r2SCAN+D3(BJ) run on V3GeS8 (space group Immm) finished: formation energy = -0.80 eV/atom
r2SCAN-L run on PdK2S2 (space group Cmc21) finished: formation energy = -1.03 eV/atom
hybrid DFT (HSE06) run on AlCuOs (space group P4/nmm) finished: formation energy = -0.24 eV/atom
hybrid DFT (HSE06) run on ZrPtNiZn (space group I-4m2) finished: formation energy = -0.70 eV/atom
DFT (PBEsol) run on V2TaMoGe2 (space group P4mm) finished: formation energy = -0.30 eV/atom
hybrid DFT (HSE06) run on CuTiZr (space group P4/nmm) finished: formation energy = -0.10 eV/atom
DFT (r2SCAN) run on Pb3SnS4 (space group C2/m) finished: formation energy = -0.62 eV/atom
hybrid DFT (HSE06) run on GeSi4C5 (space group Imm2) finished: formation energy = -0.17 eV/atom
DFT (PBEsol) run on GaAg2BaGe (space group I-4m2) finished: formation energy = -0.26 eV/atom
PET-OMat-S (machine-learned potential) run on Rh3W (space group P63/mmc) finished: formation energy = -0.30 eV/atom
DFT (PBEsol) run on ScHg2AgSe4 (space group I-42m) finished: formation energy = -0.55 eV/atom
DFT (LDA) run on PtSiS (space group Pca21) (remark: doubtful: it includes the strain energy of another functional's geometry) finished: formation energy = -0.87 eV/atom
DFT (r2SCAN) run on Ta2W5 (space group R-3m) finished: formation energy = -0.09 eV/atom
r2SCAN+D3(BJ) run on Pd3TeS2Se3 (space group P3m1) finished: formation energy = -0.30 eV/atom
PET-OMAD-S (machine-learned potential) run on Ga3AlP3As (space group Pm) finished: formation energy = -0.41 eV/atom
DFT (PBEsol) run on VTa2Ge6 (space group C222) finished: formation energy = -0.29 eV/atom